First-principles data

| Crystal | System | Theory | Shortest W-Al distance [Å] | Shortest W-Sc distance [Å] | Expansion normal to the boundary, relative to the clean one [Å] |
|---|---|---|---|---|---|
| substitutional W on Al sites at the Σ5 (210)[001] STGB in L1₂ Al3Sc | areal solute density 2.68 atoms/nm² | r²SCAN | 2.70 | 2.92 | 0.00 |